Calculated properties

* amorphous Zr-Bi-Nb-O (cation ratio Zr:Bi:Nb = 50:39:11): r2SCAN+rVV10 (remark: a learned potential made the glass) clamped-ion relative permittivity 5.05, static permittivity εs 28.4
* amorphous Hf-Ta-Si-O (cation ratio Hf:Ta:Si = 62:22:16): r2SCAN+rVV10 (remark: a learned potential made the glass; this method failed its lab check; its conductivities tend to be low) κAF(300 K) 0.732 W/(m K), α(300 K) 0.307 mm²/s
* amorphous germanium-tellurium-selenium (19 at.% Ge, 37 at.% Te and 44 at.% Se): r2SCAN with HSE06's shift (remark: a learned potential made the glass) n(1550 nm) 3.275
* amorphous Ta2O5, P replacing Ta, mean over sites, Fermi level at the valence band's top, against black P and bcc Ta: r2SCAN (remark: the same calculation in HSE06 failed its lab check; a learned potential made the glass) E_f (q = +1) 2.43 eV, E_f (q = 0) 2.77 eV, E_f (q = -1) 6.65 eV, E_f (q = -2) 9.58 eV
* amorphous Zn-Ge-W-Ga-O (cation ratio Zn:Ge:W:Ga = 42:29:20:9): r2SCAN+rVV10 (remark: a learned potential made the glass; this method failed its lab check; its conductivities tend to be low) Allen–Feldman κ at 100 K 0.367 W/(m K), Allen–Feldman κ at 150 K 0.468 W/(m K), Allen–Feldman κ at 200 K 0.532 W/(m K), Allen–Feldman κ at 250 K 0.577 W/(m K), Allen–Feldman κ at 400 K 0.651 W/(m K), Allen–Feldman κ at 500 K 0.676 W/(m K)
* amorphous Sb21Si18S61: r2SCAN+rVV10 (remark: a learned potential made the glass; this method failed its lab check; its conductivities tend to be low) Allen–Feldman κ at 100 K 0.132 W/(m K), Allen–Feldman κ at 150 K 0.146 W/(m K), Allen–Feldman κ at 200 K 0.155 W/(m K), Allen–Feldman κ at 250 K 0.160 W/(m K), Allen–Feldman κ at 400 K 0.167 W/(m K), Allen–Feldman κ at 500 K 0.170 W/(m K)
* amorphous Sn-Ga-Al-In-O (cation ratio Sn:Ga:Al:In = 68:14:9:9): r2SCAN+rVV10 (remark: a learned potential made the glass) mean Born effective charge of aluminum 2.98 e, mean Born effective charge of gallium 3.11 e, mean Born effective charge of indium 3.38 e, mean Born effective charge of oxygen -2.05 e, mean Born effective charge of tin 4.07 e
* amorphous Sn53Zn47 oxide: r2SCAN+rVV10 (remark: a learned potential made the glass) dens. 6.20 g/cm³
* amorphous arsenic-sulfur (18 at.% As and 82 at.% S): r2SCAN with HSE06's shift (remark: a learned potential made the glass) n(1550 nm) 2.216
* amorphous As17Te83: r2SCAN+rVV10 (remark: a learned potential made the glass; this method failed its lab check; its conductivities tend to be low) Allen–Feldman κ at 100 K 0.125 W/(m K), Allen–Feldman κ at 150 K 0.129 W/(m K), Allen–Feldman κ at 200 K 0.131 W/(m K), Allen–Feldman κ at 250 K 0.131 W/(m K), Allen–Feldman κ at 400 K 0.132 W/(m K), Allen–Feldman κ at 500 K 0.132 W/(m K)
* amorphous gallium-germanium-tellurium-selenium (30 at.% Ga, 10 at.% Ge, 44 at.% Te and 16 at.% Se): r2SCAN+rVV10 (remark: a learned potential made the glass) dens. 5.20 g/cm³
* amorphous Ti82Bi18 oxide: r2SCAN+rVV10 (remark: a learned potential made the glass) dens. 4.97 g/cm³